Computed values

## tantalum(III) nitride (TaN) (P-6m2), potassium-on-tantalum substitution (KTa)
DFT-r2SCAN results
remark: a structure wasn't relaxed in its final electronic state
Bader charge on K: 0.55 e
K site moment, m(K): 0.06 μ_B
relaxation volume ΔV<sub>rel</sub>: 6.4 Å³
d<sub>min</sub>(K-N): 2.39 Å
d<sub>min</sub>(K-Ta): 2.87 Å

## V2N (P-31m), K migration by the vacancy mechanism, on V's site, paired with a vacancy of V
DFT-r2SCAN results
net Bader charge of the K atom in the transition state: 0.51 e
local magnetic moment on K in the transition state: 0.01 μ_B
saddle-point relaxation volume: 9.2 Å³
shortest K–N separation in the transition-state geometry: 2.33 Å
shortest K–V separation in the transition-state geometry: 2.55 Å

## metallic silver (Ag) (Fm-3m), potassium diffusing by the vacancy mechanism, on Ag's site, paired with a vacancy of Ag
DFT-r2SCAN results
net Bader charge of the K atom in the transition state: 0.67 e
local magnetic moment on K in the transition state: 0 μ_B
saddle-point relaxation volume: 12.6 Å³
shortest K–Ag separation in the transition-state geometry: 2.94 Å

## K on Ta's site in amorphous Ta50N32O18, mean over sites
DFT-r2SCAN results
remark: a learned potential made the glass
Bader charge of K: 0.62 e
Bader region volume of the K atom: 12.8 Å³
magnetic moment of the potassium atom, m(K): 0 μ_B
shortest interatomic distance from K: 2.36 Å